First-principles data

| Crystal | Symmetry | Case | Method | Remark | Result |
|---|---|---|---|---|---|
| ZnInGaO4 (IGZO) | R3m, No. 160 | F(i), ordered approximant, net defect charge -1 e, 1×10²⁶ defects/m³, e-ph scattering omitted | r2SCAN + T-matrix and Boltzmann transport | this method missed its lab check on dopants that give free carriers; the defect's scattering is probably a little low; the real, disordered material conducts heat much less well | mean defect scattering rate of 1.5 THz phonons 3.0 ns⁻¹; mean defect scattering rate of 2 THz phonons 17 ns⁻¹ |
| 4H-carborundum | P6_3mc, No. 186 | Nb(Si), 4H polytype, quasi-cubic Si site, q = -1, spin moment 2 μ_B, defect density 1e20 cm⁻³, without phonon-carrier scattering | HSE06 (partly with r2SCAN force constants) + T-matrix and Boltzmann transport | the same calculation in r2SCAN missed its lab check on dopants that give free carriers; the defect's scattering is probably a little low; leaves out scattering by the defect's spin or reorientation; rough, as its electronic state depends on the k-points | mean defect scattering rate of 2 THz phonons 1.0 ns⁻¹; mean defect scattering rate of 3 THz phonons 17 ns⁻¹; mean defect scattering rate of 4 THz phonons 290 ns⁻¹; mean defect scattering rate of 6 THz phonons 110 ns⁻¹; mean defect scattering rate of 8 THz phonons 89 ns⁻¹; mean defect scattering rate of 12 THz phonons 92 ns⁻¹ |